At the DFT-r2SCAN level, cubic ScBe2 (space group Fd-3m, no. 227) shows a volume of 13 Å³/atom. According to DFT-HSE06, Li2TlBr2Cl (space group P-4m2) has a calculated least direct gap of 4.67 eV. At the DFT-r2SCAN level, orthorhombic Na2FeO(PO4) (space group Pbcn, no. 60) shows a net moment of 0.0 μB/atom. According to DFT-PBE, tetragonal RbO2 has an energy of formation of -0.8 eV/atom. Experimentally, RbO2 (tetragonal CaC2 type, I4/mmm) has a formation enthalpy of -285 kJ/mol (298 K). According to DFT-r2SCAN, tetragonal MgSiO3 (space group I4_1/a, no. 88) has a shear modulus of 86 GPa and a Young's modulus of 220 GPa. Measurements on it find a shear modulus of 88 GPa (majorite, Brillouin spectroscopy). Measurements on MgSiO3 (phase not stated) find a Young's modulus of 90 GPa (ceramic). According to DFT-r2SCAN, rhombohedral CsBaF3 (space group R3c, no. 161) has a volume of 25 Å³/atom. At the r2SCAN+D4 level, monoclinic As2O2Cl6 (space group C2/m, no. 12) shows a calculated band gap of 2.8 eV. According to DFT-r2SCAN, hexagonal NbIrAl (space group P-62c, no. 190) has a density of 10.78 g/cm³, a cohesive energy of 6.41 eV/atom and a states at Fermi level of 0.681 per eV per atom.